the aqueous oxidation of the In-P bond of In(OH)2(H2O)-PH2 (a cluster model of InP) by Cl2, 3 further explicit waters, etchant at 1 mol/L, multistep oxidation / LC-ωPBE-D3(BJ)/SMD//B3LYP-D4 (remark: this method missed its lab check; the change with temperature is unreliable; rough, as its top isn't a saddle; the metal has fewer neighbors than in many solids, so may react far more easily than its film; the metal may hold too few waters; ωB97M-V's barriers on metals are below measured ones) / log10 of the Eyring rate per bond in s⁻¹ (80 °C, 1 mol/L of etchant) 10.1